Calculated properties

formula; space group; theory; B_0 [GPa]
rhombohedral Sc3HfCu8; R3m; PET-OMat-S (machine-learned potential); 108